In<sub>2</sub>AlPAs<sub>2</sub> (space group Cm)
functional: DFT (PBEsol)
remark: without LO-TO splitting
top optical phonon: 407 cm⁻¹

intermetallic VRh (space group Cmmm), (100) in-plane biaxial strain of +4.5%
functional: SevenNet-0 (machine-learned potential)
remark: without LO-TO splitting
top optical phonon: 278 cm⁻¹